Calculated properties

In the lab, the (110) surface of GaSb (F-43m) shows an electron affinity of 4.06 eV (single crystal, (110) face, photoelectric threshold minus gap). At the HSE06 hybrid DFT level, the (110) surface of zinc-blende GaSb (F-43m) (8.8 Å film) shows an EA of 3.77 eV.

At the PET-OMat-S (machine-learned potential) level, tetragonal Pd4Se (palladium selenide) (P-421c, tetragonal) shows a volume of 16.2 Å³/atom.

According to r2SCAN meta-GGA, the neutral V_Mg defect in cubic Sr2MgReO6 (strontium magnesium rhenium oxide) (Fm-3m, cubic) (40-atom cell, from the pure elements) has a defect formation energy of 4.66 eV.

At the DFT (PBE) level, a sheet of Ge5SiAsP5 (remark: doubtful) shows an E_vac − E_VBM of 5.69 eV.

According to HSE06 hybrid DFT, the Sr_Pb defect (8-fold site) in monoclinic Pb3ZrTi2O9 (lead zirconium titanium oxide) (Pm, monoclinic) (1 in 6) has a calculated maximum gap around the Fermi energy of 3.470 eV and a calculated occupied-unoccupied gap of 3.470 eV.

Experimentally, InSb (F-43m) has an ionisation energy of 4.77 eV (photothreshold). At the HSE06 hybrid DFT level, a (11-20)-oriented wurtzite indium monoantimonide surface (P63mc, hexagonal) (9.2 Å film) shows an E_vac − E_VBM of 5.14 eV.

At the DFT (PBEsol) level, the (100) surface plane of tetragonal CaMnBi2 intermetallic (P4/nmm, tetragonal) (6.8 Å film) (remark: not the ground state) shows a DOS within ~0.2 eV of EF of 0.689 states/eV per atom, an electron spin polarization in an energy window around EF of -6.85 % and a highest spin moment of any atom of 2.758 μ_B.

At the DFT (PBE) level, monoclinic titanium disilicide (C2/c, monoclinic) shows a DOS within ~0.4 eV of EF of 0.280 states/eV per atom.

According to r²SCAN+D3(BJ), rhombohedral Ga3 H2 P3 (R3m, rhombohedral) (remark: doubtful: it includes the strain energy of another functional's geometry) has an E_f of -0.29 eV per atom.

At the r²SCAN+rVV10 level, the (001) surface plane of tetragonal Ti2NbN3 (titanium niobium nitride) (I4/mmm, tetragonal) (19.2 Å film) (remark: doubtful: it includes the strain energy of another functional's geometry) shows a surface energy per unit area of 1.82 J/m^2.

According to DFT (PBE), the (10-10) surface plane of trigonal SrMg2FeH8 (strontium magnesium iron hydride) (P-3m1, trigonal) (7.8 Å film) (remark: doubtful) has an EA of 2.24 eV.

According to rSCAN, a (100) film of CoP (about 8 Å thick, with B for the outermost P) has a DOS within ~0.2 eV of EF of 0.561 states/eV per atom.